Calculated properties

Within HSE, Ga2GeO5 [Pnnm] is found to have a calculated lowest direct bandgap of 4.51 eV and a calculated energy gap including spin-orbit interaction of 4.51 eV.
Within r²SCAN+rVV10, ordered Mg0.5Zn0.5O [R-3m, rhombohedral] is found to have a calculated band gap Eg of 3.40 eV. When Mg0.5Zn0.5O (alloy) is measured, the band gap is 4.5 eV (film).
PrCoSbH [P4/nmm] was studied in r²SCAN, where its volume per atom equals 17.5 Å³/atom.
Within r²SCAN+rVV10, In31 Rh1 S32 Te16 [P1, triclinic] is found to have a volume per atom of 30.8 Å³/atom.
Ta5W4 [I4/mmm] was studied in r²SCAN, where its shear elastic modulus equals 65 GPa and its Young's modulus equals 180 GPa.
RuNbO4 (ruthenium niobium oxide) [Cmmm, orthorhombic] was studied in r²SCAN, where its density ρ equals 6.33 g cm⁻³, its energy above the convex hull of competing phases equals 97 meV per atom, its cohesive energy per atom equals 6.05 eV/atom and its total density of states (TDOS) at EF equals 0.30 per eV per atom.
CsGaTe2 (cesium gallium telluride) [C2/c, monoclinic] was studied in HSE, where its calculated band gap Eg equals 2.13 eV.
The (211) surface of AgMg2InTe4 [I-42m] was studied in r²SCAN+rVV10, where its surface formation energy equals 0.52 J/m^2.
Within r²SCAN, ZrTe4 (zirconium telluride) [P2_1/m, monoclinic] (elements: metals) is found to have a lowest energy change on exchanging the positions of two dissimilar atoms of 2.09 eV.
W3Al4Ge2 (tungsten aluminum germanide) [C2, monoclinic] was studied in r²SCAN, where its calculated band gap Eg equals 0.00 eV.
La3BiO6 (lanthanum bismuth oxide) [R-3, rhombohedral] was studied in the study of doping limits (r²SCAN, against HSE06's band edges), where its EC − EF at the n-type doping limit equals 2.28 eV.
chalcopyrite ZnSnAs2 was studied in the study of doping limits (r²SCAN+rVV10, against HSE06's band edges), where its EC − EF at the n-type doping limit equals -0.28 eV, its p-type pinning level E_pin − E_VBM equals -0.28 eV and its min(n-type doping limit below CBM, p-type doping limit above VBM) equals -0.28 eV.